Simulation summary

compound; symmetry; theory; result
WPt9In2; P4/mmm; r2SCAN; "nearest neighbours (Pt–Pt) 2.73 Å; nearest neighbours (W–Pt) 2.73 Å; nearest neighbours (Pt–In) 2.81 Å"
Cu2SnV3(PO4)6; P1; r2SCAN+U; "nearest neighbours (P–O) 1.50 Å; nearest neighbours (V–O) 1.84 Å; nearest neighbours (Cu–O) 1.93 Å; nearest neighbours (Sn–O) 1.99 Å"
BaFeCd2H8; P-3m1; r2SCAN; "nearest neighbours (Fe–H) 1.57 Å; nearest neighbours (Cd–H) 1.91 Å; nearest neighbours (Ba–H) 2.75 Å"
YRu2GeP; I4mm; r2SCAN; "nearest neighbours (Ru–P) 2.31 Å; nearest neighbours (Ru–Ge) 2.44 Å; nearest neighbours (Y–Ru) 3.12 Å"
La2Ni3CuGe4; P-4m2; r2SCAN; "nearest neighbours (Ni–Ge) 2.41 Å; nearest neighbours (Cu–Ge) 2.46 Å; nearest neighbours (La–Ge) 3.19 Å"
Ta2Ni9Sn; P4/mmm; r2SCAN; "nearest neighbours (Ta–Ni) 2.50 Å; nearest neighbours (Ni–Ni) 2.54 Å; nearest neighbours (Ni–Sn) 2.59 Å"
Rb2NdBiS4; P2/m; r2SCAN+rVV10; "nearest neighbours (Bi–S) 2.85 Å; nearest neighbours (Nd–S) 2.86 Å; nearest neighbours (Rb–S) 3.31 Å"
Rb2KCeBr6; P2_1/c; r2SCAN+U; "nearest neighbours (Ce–Br) 2.91 Å; nearest neighbours (K–Br) 3.22 Å; nearest neighbours (Rb–Br) 3.44 Å"
Ti3VC2As2; P3m1; r2SCAN; "nearest neighbours (V–C) 2.11 Å; nearest neighbours (Ti–C) 2.15 Å; nearest neighbours (V–As) 2.52 Å; nearest neighbours (Ti–As) 2.61 Å"
Zr3Rh2Pd; P4/mmm; r2SCAN; "nearest neighbours (Zr–Rh) 2.82 Å; nearest neighbours (Zr–Pd) 2.90 Å"
Mg5Ag6Au; Immm; r2SCAN; "nearest neighbours (Mg–Ag) 2.79 Å; nearest neighbours (Ag–Au) 2.89 Å"
MoRh3Zn2; P4/mmm; r2SCAN; "nearest neighbours (Rh–Zn) 2.57 Å; nearest neighbours (Mo–Rh) 2.70 Å"
CoFeGe2O6; C2/c; r2SCAN+U; "nearest neighbours (Ge–O) 1.72 Å; nearest neighbours (Co–O) 2.03 Å; nearest neighbours (Fe–O) 2.09 Å"
La2Pt4AgGa3; P-4m2; r2SCAN; "nearest neighbours (Pt–Ga) 2.50 Å; nearest neighbours (Pt–Ag) 2.73 Å; nearest neighbours (La–Pt) 3.13 Å"
Th3Am2O9; I-4m2; r2SCAN; "nearest neighbours (Am–O) 2.28 Å; nearest neighbours (Th–O) 2.37 Å"
Y3Ni2Sn4; C2/m; r2SCAN; "nearest neighbours (Ni–Sn) 2.44 Å; nearest neighbours (Y–Ni) 2.91 Å; nearest neighbours (Y–Sn) 3.19 Å"
La2Pd4CuZn3; P-4m2; r2SCAN; "nearest neighbours (Pd–Zn) 2.51 Å; nearest neighbours (Pd–Cu) 2.56 Å; nearest neighbours (La–Pd) 3.21 Å"
Nb5Zn; Cmmm; r2SCAN; "nearest neighbours (Nb–Nb) 2.76 Å; nearest neighbours (Nb–Zn) 2.83 Å"
ErOsB4; Pbam; r2SCAN; "nearest neighbours (B–B) 1.72 Å; nearest neighbours (Os–B) 2.24 Å; nearest neighbours (Er–B) 2.63 Å"
BaSrGdNbO6; P-1; r2SCAN; "nearest neighbours (Nb–O) 1.99 Å; nearest neighbours (Gd–O) 2.27 Å; nearest neighbours (Sr–O) 2.56 Å; nearest neighbours (Ba–O) 2.71 Å"
AuTi4S8; F-43m; r2SCAN; "nearest neighbours (Au–S) 2.39 Å; nearest neighbours (Ti–S) 2.42 Å"
La3Zn4Ga2; C2/m; r2SCAN; "nearest neighbours (Zn–Zn) 2.59 Å; nearest neighbours (Zn–Ga) 2.62 Å; nearest neighbours (La–Zn) 3.22 Å"
LaMgSn6; P4/mmm; r2SCAN; "nearest neighbours (Sn–Sn) 3.15 Å; nearest neighbours (Mg–Sn) 3.17 Å; nearest neighbours (La–Sn) 3.44 Å"
YMgAlSe4; Imma; r2SCAN+rVV10; "nearest neighbours (Al–Se) 2.41 Å; nearest neighbours (Mg–Se) 2.73 Å; nearest neighbours (Y–Se) 2.82 Å"
LaMg3Ga2; Immm; r2SCAN; "nearest neighbours (Ga–Ga) 2.50 Å; nearest neighbours (Mg–Ga) 2.72 Å; nearest neighbours (La–Ga) 3.24 Å"
Cr3Cl5F; Cmmm; r2SCAN+U+rVV10; "nearest neighbours (Cr–F) 2.07 Å; nearest neighbours (Cr–Cl) 2.36 Å"
CsNpBr4; Cmcm; r2SCAN+rVV10; "nearest neighbours (Np–Br) 2.78 Å; nearest neighbours (Cs–Br) 3.67 Å"
Ta4InGeC2; P-6m2; r2SCAN; "nearest neighbours (Ta–C) 2.18 Å; nearest neighbours (Ta–Ge) 2.69 Å; nearest neighbours (Ta–In) 3.01 Å"
Mn2NiZn; P4mm; r2SCAN; "nearest neighbours (Ni–Zn) 2.51 Å; nearest neighbours (Mn–Ni) 2.55 Å; nearest neighbours (Mn–Mn) 2.58 Å"
Mg3Ni2Ga3; Cmcm; r2SCAN; "nearest neighbours (Ni–Ga) 2.34 Å; nearest neighbours (Mg–Ni) 2.75 Å; nearest neighbours (Mg–Ga) 2.81 Å"
U3Fe2C5; I4/mmm; r2SCAN; "nearest neighbours (C–C) 1.46 Å; nearest neighbours (Fe–C) 2.19 Å; nearest neighbours (U–C) 2.33 Å"
Y2Pt3CuGe4; P-4m2; r2SCAN; "nearest neighbours (Pt–Ge) 2.43 Å; nearest neighbours (Cu–Ge) 2.50 Å; nearest neighbours (Y–Ge) 3.16 Å"